## the reaction CH3N(C)CH2* + O* → CH3N(C)CH* + OH* on Ru(0001)
optB88-vdW//rev-vdW-DF2 results
remark: not checked against measurements
reaction energy relative to isolated adsorbed species, without coadsorbate interactions: 0.78 eV